Ag2 Li1 Nb1 S3 Se1 (Cm) by PET-OMat-S (machine-learned potential) → Hill shear modulus 9.80 GPa, Hill-averaged Young's modulus 24.91 GPa, maximum zone-centre vibrational frequency of the computational cell 420.4 cm^-1, ΔE_mix vs. P-42m LiAg2NbSe4 and P-42m LiAg2NbS4 -1.087 meV atom⁻¹, Poisson's ratio (Hill) 0.271, longitudinal wave speed cL in a polycrystal 2.951 km s⁻¹
Al4 In3 P7 (R3m) by PET-OMat-S (machine-learned potential) → Hill shear modulus 37.95 GPa, Hill-averaged Young's modulus 96.67 GPa, single-crystal elastic constant C11 127.1 GPa, single-crystal elastic constant C12 45.73 GPa, single-crystal elastic constant C13 38.36 GPa, single-crystal elastic constant C33 142.1 GPa
Ge1 La1 Zn1 (P6/mmm) by MACE-MPA-0 (machine-learned potential) → Hill shear modulus 21.04 GPa, Hill-averaged Young's modulus 56.52 GPa, single-crystal elastic constant C11 92.20 GPa, single-crystal elastic constant C12 60.06 GPa, single-crystal elastic constant C13 45.41 GPa, single-crystal elastic constant C33 68.78 GPa
Al6 As3 Ga1 Sb4 (R3m) by SevenNet-0 (machine-learned potential) → Hill shear modulus 20.79 GPa, Hill-averaged Young's modulus 55.11 GPa, single-crystal elastic constant C11 81.31 GPa, single-crystal elastic constant C12 38.07 GPa, single-crystal elastic constant C13 35.85 GPa, single-crystal elastic constant C33 92.33 GPa
C3 Nb2 Ta1 (P-62c) by PET-OMAD-S (machine-learned potential) → Hill shear modulus 118.4 GPa, Hill-averaged Young's modulus 309.5 GPa, maximum zone-centre vibrational frequency of the computational cell 765.0 cm^-1, Poisson's ratio (Hill) 0.307, longitudinal wave speed cL in a polycrystal 6.759 km s⁻¹, polycrystalline transverse sound velocity 3.564 km s⁻¹
Ba1 O8 Sr1 W2 (I-4m2) by DFT-PBEsol → Hill shear modulus 19.31 GPa, Hill-averaged Young's modulus 52.49 GPa, single-crystal elastic constant C11 114.2 GPa, single-crystal elastic constant C12 23.47 GPa, single-crystal elastic constant C13 37.33 GPa, single-crystal elastic constant C33 140.4 GPa
Ru1 Si2 Ti2 (Immm) by PET-OMat-S (machine-learned potential) → Hill shear modulus 85.93 GPa, Hill-averaged Young's modulus 220.8 GPa, Poisson's ratio (Hill) 0.285, longitudinal wave speed cL in a polycrystal 7.104 km s⁻¹, polycrystalline transverse sound velocity 3.898 km s⁻¹, elastic Debye temperature θD 526.3 K
Fe5Ir (Cmmm) by PET-OMat-S (machine-learned potential) → Hill shear modulus 86.07 GPa, Hill-averaged Young's modulus 217.9 GPa, Poisson's ratio (Hill) 0.266, longitudinal wave speed cL in a polycrystal 5.057 km s⁻¹, polycrystalline transverse sound velocity 2.856 km s⁻¹, elastic Debye temperature θD 409.0 K